First-principles data

tetragonal Sn4CoOs (I422, no. 97) | HSE | density of states within about 0.2 eV of the Fermi level 0.260 states/eV per atom
Ru3CuPtNi7 (Pmmm) | PET-OMat-S (machine-learned potential) (remark: without LO-TO splitting) | highest zone-center phonon frequency 244 cm⁻¹
orthorhombic MoW5Ta (Fmm2, no. 42) | GGA-PBEsol | elastic Debye temperature 370.1 K
MoNi4 (I4/m) | r²SCAN | lattice constant a 5.671 Å | lattice constant c 3.521 Å | density 9.699 g/cm³ | mean distance to the nearest neighbour 2.507 Å [observed: a = 5.73, c = 3.57 Å (D1a)]
trigonal ordered PtS0.2Se0.8Te (P3m1, no. 156), +1% equibiaxial strain in (0001), other strain components zero | TM | density of states within about 0.4 eV of the Fermi level 0.371 states/eV per atom
orthorhombic Al6NiRh5 (Cmmm, no. 65) | GGA-PBEsol | formation energy -1.0 eV per atom
monoclinic GaInBa2O5 (Cm, no. 8), biaxial ε∥ = -0.5%, (001) plane | mBJ | calculated band gap 3.8 eV
cubic Ni4RuHf (F-43m, no. 216) | PET-OMat-S (machine-learned potential) (remark: without LO-TO splitting) | highest zone-center phonon frequency 389 cm⁻¹
monoclinic CsBrCl6 (C2/m, no. 12) | HSE | calculated smallest direct gap 2.914 eV
orthorhombic NiPt6Co2Fe3 (Amm2, no. 38) | PET-OMat-S (machine-learned potential) | bulk modulus 115 GPa
tetragonal ordered Mg0.2Zn0.8S0.6Se0.4 (I-4m2, no. 119) | GGA-PBEsol (remark: without LO-TO splitting) | highest zone-center phonon frequency 359 cm⁻¹
Zr3Pt2Si4 (C2/m), -0.75% biaxial strain in the (010) plane | TASK | reflectance at 589 nm 51.02 % | refractive index at 589 nm 3.383 | extinction coefficient at 589 nm 2.901 | refractive index at 193 nm 2.012 | extinction coefficient at 193 nm 2.157
monoclinic C8H6S2 (P21/c, no. 14) | rVV10 | lowest optical phonon at the zone centre (negative if imaginary) 35.40 cm⁻¹
orthorhombic Zn2OCl2 (Fddd, no. 70), uniaxial strain ε = +1% along [001] | LDA | mean electron effective mass 0.30 electron masses
cubic CuAu (Pm-3m, no. 221), +2.4% equibiaxial strain in (001), other strain components zero | GGA-PBEsol | calculated band gap 0.0 eV
tetragonal ordered ScZr0.5Ti0.5Co2 (P4/mmm, no. 123), biaxial ε∥ = +1.2%, (100) plane | MACE-MPA-0 (machine-learned potential) | volume 15 Å³ per atom